Computed values

full-Heusler MnCo2Si (110) surface, 5.8-Å-thick slab
functional: DFT-PBE
DOS near EF (about ±0.2 eV): 0.805 states/eV per atom
spin polarisation in the vicinity of the Fermi level: 12.49 %
maximum site-projected spin moment: 3.232 Bohr magnetons

Mg3SSe2 (No. 44), In_Mg center (next to 1 S and 3 Se), site fraction 1/15
functional: PET-OMat-S (machine-learned potential)
energy of substitution: 2.24 eV